Calculated properties

r²SCAN+rVV10 gives a surface Al atom (bonded to 5 Al, and to C of the adsorbate; 0.4 Å above the adsorbate-free surface's top heavy atom) beside reacted Mo(CO)6 (split into C6MoO5 (on Al) and O (on Al)) on Al(111) (clean surface) (adsorbed at a surface density of 0.91 × 10¹⁴ per cm²) (remark: other products may be lower) a shortest bond length Al-Al of 2.76 Å, a longest bond length Al-Al of 2.99 Å and a bond length Al-C (to the adsorbate) of 1.94 Å.